Simulation summary

ordered In<sub>0.25</sub>Ga<sub>0.5</sub>Sc<sub>0.25</sub>N (P3m1), -0.5% uniaxial strain along [0001]
functional: PBEsol
remark: doubtful
low-frequency dielectric constant: 12.2

tetragonal YOCl (P4/nmm), +2.25% shear strain between [001] and [100]
functional: PBE
low-frequency dielectric constant: 20.1

wurtzite AlN (P6<sub>3</sub>mc), -0.8% uniaxial strain along [11-20]
functional: PBEsol
low-frequency dielectric constant: 8.6
measured: unstrained AlN (wurtzite, P63mc): static permittivity 8.8

rutile TiO2 (P42/mnm)
functional: PBEsol
remark: doubtful
low-frequency dielectric constant: 440.1
measured: static permittivity 100 (rutile, ceramic)